Calculated properties

| compound | system | method | remark | result |
|---|---|---|---|---|
| amorphous phase of InGaZnO4 (270 K/ps quench) | Ga atom (bonded to 4 O; 3.48 Å from the defect) at interstitial H (charge -1; as H on metal; nearest metals Ga at 1.5 Å, Zn at 2.5 Å, In at 2.6 Å, Zn at 2.9 Å and In at 3.3 Å) | r2SCAN meta-GGA | not checked against measurements; a learned potential made the glass; usually not the lowest form at this charge; without the cell's charged background, about 0.2 eV higher per unit of positive charge; with the core hole its sign may differ | initial-state chemical shift of the Ga 1s binding energy from its mean in the defect-free film -0.34 eV; initial-state ΔBE(Ga 1s) vs. the same atom without the defect 0.10 eV |
| SiO2(101) (α-cristobalite, single SiOH: 4.9 nm⁻²) | O atom (bonded to C and Hf; accepting an H bond from O; one of 4 alike) of intact adsorbed Hf(OMe)4, surface coverage 0.61 nm⁻² | r²SCAN+rVV10 | - | length of the O–C bond 1.42 Å; length of the O–Hf bond 2.05 Å; H···A hydrogen-bond length (accepted from O) 1.51 Å; Δz above the uppermost heavy atom of the adsorbate-free surface 1.1 Å |
| Mn–Nb pair (neutral atoms, isolated) | lowest state found, referenced to the free atoms | scalar-relativistic Hartree-Fock | not checked against measurements | pair potential V(r) at r = 1.2 Å 40.20 eV; pair potential V(r) at r = 1.3 Å 26.49 eV; pair potential V(r) at r = 1.4 Å 18.02 eV; pair potential V(r) at r = 1.5 Å 12.72 eV; pair potential V(r) at r = 1.6 Å 9.251 eV; pair potential V(r) at r = 1.8 Å 4.997 eV |
| the reaction cyclo[CCH2CH2CHCHCH2CH2CH]* → cyclo[CCH2CH2CHCHCHCH2CH]* + H* on Rh(211) | - | RPBE//rev-vdW-DF2 | not checked against measurements | energy of reaction with all species adsorbed separately -0.15 eV |
| bare Pt(111) | etch step CHF3(g) → CHF2 (on 1 Pt) + F (on 1 Pt) (CHF3 breaking its C-F bond), 1.07 nm² cell | transition-state theory on rev-vdW-DF2//r²SCAN+rVV10 | not checked against measurements; its electronic state is in doubt | log10 r (r in s⁻¹ per free site) from the gas phase at 1 Torr, 25 °C -29.7; log10 r (r in s⁻¹ per free site) from the gas phase at 1 Torr, 250 °C -15.7; log10 r (r in s⁻¹ per free site) from the gas phase at 1 Torr, 600 °C -8.0; lg(k/s⁻¹) at 25 °C, reactant already adsorbed -22.1; lg(k/s⁻¹) at 250 °C, reactant already adsorbed -7.2 |
| free-standing (001) slab of monoclinic (P21/c) HfO2 with 8 cation layers | 26 Å² surface cell, 2 × (one O swapped for 2 F) on each of the top and bottom faces | r²SCAN+rVV10 | not checked against measurements | separation of cation layers 1 and 2 (layer 1 outermost, mean of the two faces) 2.627 Å; separation of cation layers 2 and 3 (layer 1 outermost, mean of the two faces) 2.589 Å; separation of cation layers 3 and 4 (layer 1 outermost, mean of the two faces) 2.590 Å; separation of cation layers 4 and 5 (layer 1 outermost, mean of the two faces) 2.590 Å |
| the reaction TiF4* + Si* → TiF3* + SiF* on Si-terminated C54-TiSi2(111) precovered with 8.8 Si per nm² | 1.36 nm² cell | rev-vdW-DF2 | the barrier may be too low, as DFT didn't follow the whole path; DFT didn't follow the whole path | length of the breaking Ti-F bond in the transition state 1.93 Å; F-Si bond length in the transition state (forming bond) 2.18 Å; abs(ν_imag) at the TS, rigid slab 126 cm⁻¹; net atomic Bader charges summed over the adsorbate in the transition state -0.04 e; ZPE(TS) − ZPE(reactant state) -0.02 eV |
| gas-phase reaction SiH3OCH(CH3)2 → SiHOCH(CH3)2 + H2 | - | transition-state theory on CCSD(T)//PBE0-D3(BJ) with Lindemann falloff | the same calculation in ωB97M-V missed its lab check on main-group rates | log10 of the pressure-dependent rate constant in s⁻¹ at 300 °C and 100 Pa of N2 -11.2 |
| dissociative electron attachment to gas-phase GeF2Cl yielding Cl⁻ and GeF2 | - | ωB97M-V//ωB97X-D3(BJ) | not checked against measurements | minimum energy thermochemically required for the reaction at 0 K -2.03 eV |
| pristine AlN (10-10) facet | B atom (in BCl2; bonded to 2 Cl, and to N of the surface) of reacted BCl3 (split into BCl2 (on Al and N) and Cl (on Al)), surface coverage 1.08 nm⁻² | r²SCAN ΔSCF on r²SCAN+rVV10 geometries | not checked against measurements; other products may be lower | initial-state B 1s chemical shift referenced to B bonded to 3 Cl atoms in the free BCl3 molecule -0.23 eV |
| beta-Si3N4 (0001) surface, 6.0 NH2/nm² + 6.0 NH/nm² | reaction Hf-N-H* + SiH2I2 → Hf-N-SiH2I* + HI (next cycle's ligand exchange; following N-H* + HfCl4 → N-HfCl3* + HCl and then N-HfCl3* + NH3 → N-HfCl2(NH2)* + HCl and then N-HfCl2(NH2)* + NH3 → N-HfCl(NH2)2* + HCl and then N-HfCl(NH2)2* + NH3 → N-Hf(NH2)3* + HCl; the grafted Hf is bonded to one N and two NH2 of the surface), 1.50 nm² simulation cell | transition-state theory on rev-vdW-DF2//r²SCAN+rVV10 | r2SCAN+rVV10 missed its lab check on barriers; a higher saddle may lie on the way | log10 r (r in s⁻¹ per free site), from the gas phase at 1 Torr and 400 °C 1.8; common logarithm of the rate constant in s⁻¹ for the adsorbed reactant to cross the barrier at 100 °C -6.9; common logarithm of the rate constant in s⁻¹ for the adsorbed reactant to cross the barrier at 200 °C -2.7; common logarithm of the rate constant in s⁻¹ for the adsorbed reactant to cross the barrier at 300 °C 0.0; common logarithm of the rate constant in s⁻¹ for the adsorbed reactant to cross the barrier at 400 °C 1.9 |
| Ru(Me-amd) adsorbed on Ru(0001) | Me-amd: N,N'-dimethylacetamidinate | rev-vdW-DF2 | - | net Bader charge of the adsorbate -0.24 e; Δφ on adsorption at 1.02 nm² per adsorbate -1.66 eV; top harmonic vibrational frequency of the adsorbed species 3083 cm⁻¹ |